## zincblende zinc sulfide, zirconium incorporated on the zinc sublattice (ZrZn)
r2SCAN with HSE06 band edges results
remark: such peaks were too low in GaN
peak photon energy emitted if hole capture by the +1 charge state is radiative: 1.38 eV

## MgZnSe2 (P-4m2), interstitial Pd, an ordered alloy
r2SCAN+rVV10 with HSE06 band edges results
remark: a lower state may be missing; such peaks were too low in GaN
peak emission energy E_em for electron capture at charge +1 (if radiative): 1.31 eV

## wurtzite cadmium selenide, palladium incorporated on the cadmium sublattice (PdCd)
r2SCAN+rVV10 with HSE06 band edges results
remark: such peaks were too low in GaN
peak emission energy E_em for electron capture at charge +1 (if radiative): 0.89 eV

## ordered AlSb0.125As0.875 (F-43m), carbon incorporated on the aluminum sublattice (CAl), ordered-alloy host, Wyckoff position 16e, coordinated by 3 As and 1 Sb (mean bond length 2.49 Å)
r2SCAN with HSE06 band edges results
remark: such peaks were too low in GaN; this method missed its lab check on levels
peak photon energy emitted if hole capture by the 0 charge state is radiative: 1.04 eV

## ordered Ga0.75Al0.25P (P-43m), vanadium incorporated on the gallium sublattice, atomically ordered alloy
r2SCAN with HSE06 band edges results
remark: such peaks were too low in GaN; this method missed its lab check on levels
peak photon energy emitted if hole capture by the -1 charge state is radiative: 1.65 eV

## ordered Mg0.75Cd0.25Te (P-43m), fluorine incorporated on the tellurium sublattice (FTe), atomically ordered alloy
r2SCAN+rVV10 with HSE06 band edges results
remark: such peaks were too low in GaN; this method missed its lab check on levels
peak photon energy emitted if hole capture by the -1 charge state is radiative: 0.92 eV

## HfO2 (hafnium oxide) (Pca21), manganese interstitial (Mn_i)
r2SCAN with HSE06 band edges results
remark: a lower state may be missing; such peaks were too low in GaN
peak emission energy E_em for electron capture at charge +3 (if radiative): 2.51 eV

## ordered In0.25Al0.75As (P-43m), hydrogen incorporated on the arsenic sublattice (HAs), atomically ordered alloy
r2SCAN with HSE06 band edges results
remark: such peaks were too low in GaN
peak emission energy E_em for electron capture at charge +2 (if radiative): 0.72 eV

## CaF2 (Fm-3m), Br on F's site
r2SCAN with HSE06 band edges results
remark: a charge may not be stable; such peaks were too low in GaN
peak emission energy E_em for electron capture at charge +1 (if radiative): 5.37 eV